When the XA-type GaCoMn2(110) surface (6.0-Å-thick slab) is calculated with r²SCAN (remark: doubtful: the reference from which the result counts may be unsound), the γ_surf is 1.60 J m⁻².
When a (100) film of NiYb2BaO5 (slab thickness of about 7 Å) is calculated with MGGAC (remark: 4f moments left out), the maximum local spin moment is 1.683 μB.
We ran r2SCAN+SOC on substitutional Ta on the Mo site in NiMo3 (Pm-3n, no. 223) (on 1 of 24 sublattice sites) and found that its electronic density of states near the Fermi level (within about 0.4 eV) is 1.064 states/eV per atom.
When GaAu2Y3 (P4/mmm, no. 123) is calculated with HSE, the electronic density of states near the Fermi level (within about 0.2 eV) is 0.454 states/eV per atom.
When the Nb3Ta10(010) surface (P-1, no. 2) (5.4-Å-thick slab) is calculated with r²SCAN, the electronic density of states near the Fermi level (within about 0.2 eV) is 1.474 states/eV per atom.
We ran DFT-LDA on the (100) surface of CrP (I41md) (9.0 Å film) and found that its electronic density of states near the Fermi level (within about 0.2 eV) is 0.882 states/eV per atom, its spin polarisation near the Fermi level is 12.38 % and its maximum local spin moment is 2.951 μB.
We ran DFT-LDA on Al2Ga3Sr3 (P21/m, no. 11) and found that its electronic density of states near the Fermi level (within about 0.4 eV) is 0.391 states/eV per atom.
We ran HSE on a (0001) film of Cu3Si (thickness ≈ 8 Å, Ag substituted for the outermost Cu) (remark: doubtful) and found that its electronic density of states near the Fermi level (within about 0.2 eV) is 0.315 states/eV per atom.
When VPd3 (Pm-3m) is calculated with OFR2, the electronic density of states near the Fermi level (within about 0.4 eV) is 0.971 states/eV per atom, the spin polarisation near the Fermi level is 65.99 % and the maximum local spin moment is 1.436 μB.
When TiBaO3 (C2/m, no. 12) is calculated with HSE, the a is 14.08 angstrom, the lattice constant b is 3.837 angstrom, the c is 6.688 angstrom, the mass density is 4.689 g/cc, the average nearest-neighbour interatomic distance is 1.991 angstrom and the interaxial angle β in the conventional cell is 113.9 deg. When TiBaO3 (phase not stated) is measured, the density is 6.017 g/cm³ (annealed commercial powder, X-ray diffraction).
When the neutral Cr self-interstitial in Pd5CrP (P4/mmm, no. 123) (cell size N_atoms = 28) is calculated with DFT-LDA, the electronic density of states near the Fermi level (within about 0.4 eV) is 0.678 states/eV per atom, the spin polarisation near the Fermi level is 67.49 %, the net spin magnetic moment per cell is 18.07 μB and the maximum local spin moment is 3.372 μB.
We ran TM on neutral C at an interstitial site in AuPd2Ca3 (Cmmm, no. 65) (cell size N_atoms = 24) and found that its electronic density of states near the Fermi level (within about 0.4 eV) is 0.432 states/eV per atom.
When the Ni5Pt2Fe2(100) surface (C2/m, no. 12) (12.0-Å-thick slab) is calculated with vdW-DF-cx, the net spin moment is 1.10 μB per atom.
We ran vdW-DF-C09 on the Ta2Ti(110) surface (I4/mmm, no. 139) (11.6-Å-thick slab) and found that its E_vac − EF is 4.31 eV.
We ran PET-OMat-S (machine-learned potential) on Sn3Pt2 (R-3c, no. 167) and found that its formation energy is -0.45 eV atom⁻¹.
We ran HSE on the InAu4Pd(100) surface (C2/m, no. 12) (17.4-Å-thick slab) and found that its computed energy band gap is 0.00 eV.
We ran r2SCAN+SOC on the neutral Be vacancy (next to 4 Te) in Zn4Be2SeTe5 (Cm, no. 8) (36-atom host supercell, chemical potentials taken from the elemental phases) (remark: doubtful: it includes the strain energy of another functional's geometry) and found that its energy of formation is 1.89 eV.
We ran GGA-PBEsol on substitutional Mn on the Mg site in Zn2AuY4Mg (R-3m, no. 166) (on 1 of 4 sublattice sites) and found that its electronic density of states near the Fermi level (within about 0.4 eV) is 0.886 states/eV per atom, its spin polarisation near the Fermi level is -11.11 %, its net spin magnetic moment per cell is 2.725 μB and its maximum local spin moment is 3.415 μB.
We ran PBEsol+SOC on a (001) film of Fe4Al3 (about 10 Å thick ({100} on the underlying cubic axes), with Si for the outermost Al) and found that its net spin moment is 1.21 μB per atom.
When NiCuCa2Si4 (Imm2, no. 44) is calculated with r²SCAN, the electronic density of states near the Fermi level (within about 0.4 eV) is 0.260 states/eV per atom and the energy relative to the composition-weighted average of CaNiSi2 and CaCuSi2 in their P63/mmc forms is -11.70 meV per atom.
When the Ag2TeS2Se(010) surface (Cmc21, no. 36) (12.6-Å-thick slab) is calculated with HSE, the computed Eg^dir is 2.218 eV.
When the Al5Pd2Zr(100) surface (I4/mmm, no. 139) (10.2-Å-thick slab) is calculated with r2SCAN+D3(BJ)-ATM, the electronic density of states near the Fermi level (within about 0.2 eV) is 0.342 states/eV per atom.
When the neutral Zr self-interstitial in AlZr4C3 (P63/mmc, no. 194) (cell size N_atoms = 48) is calculated with GGA-PBEsol, the electronic density of states near the Fermi level (within about 0.4 eV) is 0.260 states/eV per atom.
When substitutional As on the O site (site 2 of 2) in red lead (Pb3O4) (on 1 of 16 sublattice sites) is calculated with r²SCAN, the c is 6.748 angstrom, the average distance from the dopant site to its 3 nearest neighbors is 2.746 angstrom and the atomic volume change ΔΩ/Ω0 is 2.338 %.
When the neutral Cu vacancy in Al4CuRu (P4/mmm, no. 123) (biaxially strained by +0.75% in the (001) plane, cell of 24 atoms) is calculated with GGA-PBEsol, the mean radial shift ⟨Δr⟩ of the defect's first neighbours (negative if inward) is 0.013 angstrom and the largest atomic shift in the host crystal is 0.013 angstrom.
We ran BEEF-vdW on the neutral Ir vacancy in InRhIrZr (I-4m2, no. 119) (cell size N_atoms = 32) and found that its electronic density of states near the Fermi level (within about 0.4 eV) is 0.381 states/eV per atom.
When substitutional Ti on the As site in NaFr2AsBr6 (Fm-3m, no. 225) (on 1 of 4 sublattice sites) is calculated with rev-vdW-DF2 (remark: doubtful: the run may have ended in a false, metastable or unconverged electronic or spin state), the computed max. energy gap near EF is 2.051 eV and the computed energy separation between the highest filled and lowest empty states is 0.000 eV.
We ran r²SCAN on Si substituting for Al in PtPdAl (Pnma) (1 in 8) and found that its electronic density of states near the Fermi level (within about 0.4 eV) is 0.316 states/eV per atom.
When Ni2Fe2Mn (P4/mmm, no. 123) is calculated with HSE, the electronic density of states near the Fermi level (within about 0.4 eV) is 0.385 states/eV per atom, the spin polarisation near the Fermi level is -45.47 % and the maximum local spin moment is 3.928 μB.
When Al substituting for Zr (site 2 of 2) in Zr2Ta2WC5 (Cm) (1 in 6) is calculated with r²SCAN, the electronic density of states near the Fermi level (within about 0.4 eV) is 0.264 states/eV per atom.
When substitutional Br on the F site in GaTlK2F6 (R-3, no. 148) (on 1 of 18 sublattice sites) is calculated with GGA-PBEsol, the energy of substitution is 2.23 eV.
We ran PET-OMAD-S (machine-learned potential) on the Nb3Si2(100) surface (P4/mbm, no. 127) (10.1-Å-thick slab) and found that its γ_surf is 2.58 J m⁻².